Calculated properties

We ran r2SCAN on the (110) surface of Y5Ru2 (space group C2/c) (ending in Y over Ru) and found that its vacuum work function is 2.94 eV.
When a (010)-oriented surface of orthorhombic Os2CeB2 (space group Fddd) (top layer B, then CeOs2) is calculated with r2SCAN, the vacuum work function is 3.97 eV.
We ran r2SCAN on a (10-11)-oriented surface of hexagonal Nb3YS6 (space group P6_3/mcm) (top layer half a layer of Nb, then S, S, Nb, S and Y) and found that its vacuum work function is 4.17 eV.
When a (111)-oriented surface of cubic AlRhLi2 (space group F-43m) (top layer Li, then Al) is calculated with r2SCAN, the vacuum work function is 2.73 eV.
We ran r2SCAN on a (001)-oriented surface of monoclinic Ti8C2N3 (space group C2/m) (top layer 4 Ti, then C2N2) and found that its vacuum work function is 4.74 eV.
When a (001)-oriented surface of monoclinic V5Te8 (space group C2/m) (top layer 2 Te, then V) is calculated with r2SCAN+rVV10, the vacuum work function is 5.21 eV.
When the (100) surface of HoRh (space group Pm-3m) (ending in half a plane of Rh over Ho) is calculated with r2SCAN, the vacuum work function is 3.62 eV.
When a (100)-oriented surface of tetragonal Al8Au4CaSi (space group P4mm) (top layer Au2Al4Si, then CaAu2Al4) is calculated with r2SCAN, the vacuum work function is 4.61 eV.
We ran r2SCAN on a (0001)-oriented surface of rhombohedral Mn3C2 (space group R-3c) (top layer C, then 3 Mn) and found that its vacuum work function is 4.86 eV.
When a (001)-oriented surface of tetragonal CoNdSi3 (space group I4mm) (top layer Nd, then Si) is calculated with r2SCAN, the vacuum work function is 2.74 eV.
When a (310)-oriented surface of cubic Ti4P3 (space group I-43d) (top layer P, then Ti) is calculated with r2SCAN, the vacuum work function is 4.16 eV.
When the (10-11) surface of NdAu3Al7 (space group R-3c) (ending in half a plane of AuAl over Al, Al, AuAl and Nd) is calculated with r2SCAN, the vacuum work function is 4.08 eV.